DFT results

the reaction H2* → 2 H* on Ru(0001) precovered with 2.5 (Cp) per nm² (1.59 nm² cell) was studied in optB88-vdW//rev-vdW-DF2 (remark: the same calculation in rev-vdW-DF2 missed its lab check on clean surfaces' barriers; the top lies below the separated reactants or products), where its reverse activation barrier from the separately adsorbed products equals 0.97 eV and its energy of the transition state relative to the gas-phase reactant equals -0.37 eV.

Within ωB97X-D3(BJ), gaseous Ti(SH)4 (name: tetrakis(sulfanyl)titanium) is found to have a Ti-S distance (center to ligand) of 2.255 Å, a smallest S-Ti-S angle of 108 degrees and a largest S-Ti-S angle of 111 degrees.